Simulation summary

Within DFT-PBEsol, a periodic (111) heterostructure of alternating SrZrO3 and BaZrO3 perovskite layers (2:2 cation layers per repeat, no external stress) (remark: not checked against measurements) is found to have a ΔE vs. 0.5 SrZrO3 (perovskite) + 0.5 BaZrO3 (perovskite) of 47.3 meV per formula unit.